| Crystal | Symmetry | Functional | Elastic constant C13 [GPa] | Elastic constant C33 [GPa] | Elastic constant C44 [GPa] | Largest spin moment on one atom [μB] | Magnetocrystalline anisotropy (positive for an easy axis) [meV/atom] | Magnetocrystalline anisotropy per volume (positive for an easy axis) [MJ/m³] |
|---|---|---|---|---|---|---|---|---|
| MnIr3Al2 | No. 164 | PBEsol | 144.6 | 455.4 | 109.0 | 3.376 | 0.328 | 3.918 |